Simulation summary

beta-Si3N4, nearest-neighbor B_Si–Si_N pair, on the N site with 3 Si neighbours at a mean 1.73 Å, net spin 1 μB at charge +1 and 0 μB at charge 0 by HISS (remark: the same atoms are lower as another defect; such values missed their lab check) -> vertical emission energy if radiative (electron capture at charge +1) 3.29 eV, vertical photoionization energy (electron release from charge 0) 5.55 eV, vertical emission energy if radiative (hole capture at charge 0) 1.07 eV, vertical photoionization energy (hole release from charge +1) 3.34 eV
anatase TiO2 (No. 141), Cr_Ti, net spin 2 μB at charge 0 and 3 μB at charge -1 by HISS (remark: such values missed their lab check) -> vertical emission energy if radiative (electron capture at charge 0) 1.20 eV, vertical photoionization energy (electron release from charge -1) 3.62 eV
hafnon (HfSiO4), Ge_Hf, net spin 1 μB at charge -1 and 0 μB at charge -2 by HSE06 (remark: one charge is never the lowest (negative U); such energies were too low in their lab check) -> vertical emission energy if radiative (electron capture at charge -1) 1.86 eV, vertical photoionization energy (electron release from charge -2) 4.65 eV, vertical emission energy if radiative (hole capture at charge -2) 2.59 eV, vertical photoionization energy (hole release from charge -1) 5.38 eV
monoclinic InGaZnO4 (No. 10), nearest-neighbor Mg_Zn–N_O pair, with its cations ordered, on the O site with 2 Ga + 2 Zn neighbours at a mean 1.99 Å, net spin 1 μB at charge +2 and 0 μB at charge +1, in a metastable form at charge +1 by HISS (remark: one charge is never the lowest (negative U); the pair isn't bound at some charges; such values missed their lab check) -> vertical emission energy if radiative (electron capture at charge +2) 0.54 eV, vertical photoionization energy (electron release from charge +1) 3.39 eV, vertical emission energy if radiative (hole capture at charge +1) 0.65 eV, vertical photoionization energy (hole release from charge +2) 3.51 eV
HfZrO4 (Pc), Au on Hf's site, net spin 0 μB at charge -1 and 1 μB at charge -2 by DD-r2SCAN (remark: such values missed their lab check) -> vertical emission energy if radiative (electron capture at charge -1) 1.71 eV, vertical photoionization energy (electron release from charge -2) 4.37 eV
monoclinic Ga2O3, Au_Ga, on the Ga site with 6 O neighbours at a mean 2.00 Å, net spin 1 μB at charge +1 and 0 μB at charge 0 by HSE06 (remark: the host also self-traps holes; such energies were too low in their lab check) -> vertical emission energy if radiative (hole capture at charge 0) 0.89 eV, vertical photoionization energy (hole release from charge +1) 3.21 eV
wurtzite GaN (No. 186), nearest-neighbor P_N–Ga_i pair, net spin 0 μB at charge +3 and 1 μB at charge +2, in a metastable form at charge +2 by DD-r2SCAN (remark: one charge is never the lowest (negative U); such values missed their lab check) -> vertical emission energy if radiative (electron capture at charge +3) 0.62 eV, vertical photoionization energy (electron release from charge +2) 2.01 eV, vertical emission energy if radiative (hole capture at charge +2) 1.68 eV, vertical photoionization energy (hole release from charge +3) 3.07 eV
zircon-type ZrSiO4, Vac_Si, net spin 1 μB at charge -1 and 0 μB at charge -2, in a metastable form at charge -2 by HSE06 (remark: one charge is never the lowest (negative U); such energies were too low in their lab check) -> vertical emission energy if radiative (electron capture at charge -1) 0.97 eV, vertical photoionization energy (electron release from charge -2) 4.87 eV, vertical emission energy if radiative (hole capture at charge -2) 1.59 eV, vertical photoionization energy (hole release from charge -1) 5.49 eV
rutile SnO2 (P42/mnm), Hg on Sn's site, net spin 1 μB at charge -1 and 0 μB at charge -2 by HISS (remark: such values missed their lab check) -> vertical emission energy if radiative (electron capture at charge -1) 0.45 eV, vertical photoionization energy (electron release from charge -2) 2.32 eV, vertical emission energy if radiative (hole capture at charge -2) 1.73 eV, vertical photoionization energy (hole release from charge -1) 3.60 eV
alpha-quartz SiO2 (P3221), C on O's site next to interstitial Cu, net spin 0 μB at charge +3 and 1 μB at charge +2, in a metastable form at charge +2 by HSE06 (remark: the same atoms are lower as another defect; a lower electronic state was found; the pair isn't bound at some charges; an unsure charge correction; such energies were too low in their lab check) -> vertical emission energy if radiative (electron capture at charge +3) 4.91 eV, vertical photoionization energy (hole release from charge +3) 2.91 eV
zinc-blende SiC, Mo_Si, net spin 0 μB at charge +2 and 1 μB at charge +1 by DD-r2SCAN (remark: such values missed their lab check) -> vertical emission energy if radiative (electron capture at charge +2) 1.54 eV, vertical photoionization energy (electron release from charge +1) 2.21 eV, vertical emission energy if radiative (hole capture at charge +1) 0.39 eV, vertical photoionization energy (hole release from charge +2) 1.06 eV
baddeleyite (ZrO2), Cu_Zr, net spin 2 μB at charge +1 and 1 μB at charge 0 by DD-r2SCAN (remark: the same atoms are lower as another defect; such values missed their lab check) -> vertical emission energy if radiative (electron capture at charge +1) 4.00 eV